compound & space group & system & theory & remark & result \\
\hline
V4AgLuO12 & P-1 & under biaxial strain of -1% in the (001) plane & GGA-PBEsol & - & longest distance from O to its first shell of neighbours 2.010 Å; strain normal to the (001) plane 0.570 % \\
Rh3YC & Pm-3m & uniaxially strained by +3% along [111] & r2SCAN+D3(BJ) & - & energy relative to the unstrained cell 8.784 meV/atom; uniaxial stress, positive in tension 6.661 GPa \\
IrRu2TiO8 & Cmm2 & - & DFT-LDA & - & lattice constant a 6.335 Å; lattice constant b 6.387 Å; lattice constant c 6.068 Å; density 7.713 g/cm³; mean distance to the nearest neighbour 1.930 Å \\
AlFeN2O8 & C2 & - & GGA-PBE & - & mean distance from the Fe site to its 4 nearest neighbours 1.930 Å \\
ScYLa2O6 & P3m1 & - & MACE-MPA-0 (machine-learned potential) & without LO-TO splitting & highest zone-center phonon frequency 628 cm-1 \\
ordered GeS0.25Te0.75 & Pm & under biaxial strain of +2.25% in the (001) plane & rev-vdW-DF2 & - & lattice constant a 4.416 Å; lattice constant b 4.209 Å; lattice constant c 11.93 Å; density 5.304 g/cm³; mean distance to the nearest neighbour 2.717 Å; shortest distance from Ge to its first shell of neighbours 2.486 Å \\
Hg2Pt & P4/mmm & - & GGA-PBEsol & - & lowest optical phonon at the zone centre (negative if imaginary) 51.81 cm⁻¹ \\
ordered In0.5Ga0.5N & P3m1 & P = 4 GPa & GGA-PBE & - & change in volume -2.655 % \\
Ni3Co5CrHf3 & R3m & - & GGA-PBE & - & formation energy -0.29 eV/atom \\
GaFeMn & P63/mmc & - & GGA-PBE & - & density of states within about 0.2 eV of the Fermi level 1.084 states/eV per atom; spin polarisation near the Fermi level -49.12 %; largest spin moment on one atom 2.685 μB \\
Ni5Co6Rh & P3m1 & uniaxially strained by -0.8% along [0001] & MACE-MPA-0 (machine-learned potential) & - & volume 11.3 Å³/atom \\
SnSe2 (tin(IV) selenide) & - & nanosheet & HSE06@PBE & - & calculated smallest direct gap 1.753 eV \\